Calculated properties

| Formula | System | Functional | Remark | Bader charge of He [e] | Largest displacement of an atom of the glass [Å] | Strain energy of the glass [eV] |
|---|---|---|---|---|---|---|
| borosilicate glass with four B to 15 Si (modelled as Si30B8O72) | one He atom, at one cell's lowest site, centred 2.92 Å from the nearest atom of the undisturbed glass, closest contact He to O 2.93 Å, at rest | r2SCAN+rVV10 | the glass is a bond-switching model | -0.01 | 0.02 | 0.00 |